Ba6IrPt2 (R-3), 193Ir Mössbauer spectrum | DFT (r2SCAN) | isomer shift against Ir metal (Ir) 2.84 mm/s
CoIrNi₂Rh (P2₁/m, #11), iridium-193 Mössbauer spectra | DFT (r2SCAN) | isomer shift against Ir metal (Ir) 0.68 mm/s
AuCa₂IrN (P4/mmm, #123), iridium-193 Mössbauer spectra | DFT (r2SCAN) | isomer shift against Ir metal (Ir) 1.46 mm/s
Ir₂MoTi₃ (Cmmm, #65), iridium-193 Mössbauer spectra | DFT (r2SCAN) | isomer shift against Ir metal (Ir) 1.34 mm/s
Sc3IrGa5 (P-62m), 193Ir Mössbauer spectrum | DFT (r2SCAN) | isomer shift against Ir metal (Ir) 0.49 mm/s
Y4Ir2Ag (R-3m), 193Ir Mössbauer spectrum | DFT (r2SCAN) | isomer shift against Ir metal (Ir) 2.20 mm/s
AlBaIrMg₂ (P4/mmm, #123), iridium-193 Mössbauer spectra | DFT (r2SCAN) | isomer shift against Ir metal (Ir) 0.69 mm/s
Co₅Ir (C2/m, #12), iridium-193 Mössbauer spectra | DFT (r2SCAN) | isomer shift against Ir metal (Ir) 0.85 mm/s